First-principles data

| Crystal | System | Theory | Remark | Quadrupole coupling eQVzz/h of ²⁵Mg [MHz] | Net spin on the atom (in its Voronoi cell) [electrons] |
|---|---|---|---|---|---|
| B1 MgO | lithium–sodium complex (Li_Mg–Na_Mg), charge -1, spin 1/2, about Cs symmetry, nucleus: Mg with 6 O at 2.03 to 2.14 Å, 2.03 Å from the atom with the most spin | PBEsol on HSE06 geometries | HSE06, which gave the structure, may spread the hole too far | 3.28 | -0.002 |